Simulation summary

- CdTe(110)/SnO<sub>2</sub>(100) stack, fit 4: r2SCAN+rVV10 work of separation 0.402 J/m², shortest distance across 2.15 Å, interface dipole -1.30 eV
- BaMoO<sub>3</sub>(110)/Nb<sub>3</sub>Si<sub>2</sub>(100) stack, fit 3: r2SCAN+rVV10 work of separation 2.09 J/m², shortest distance across 1.75 Å, contact potential 0.0126 eV
- BL Mg<sub>2</sub>Al<sub>2</sub>Se<sub>5</sub>: r2SCAN+rVV10 (remark: this method failed a lab check: work of separation) work of separation 0.240 J/m²
- NiSi<sub>2</sub>(111)/AlTaO<sub>4</sub>(010) stack: r2SCAN+rVV10 (remark: this method failed a lab check: work of separation) work of separation 0.950 J/m²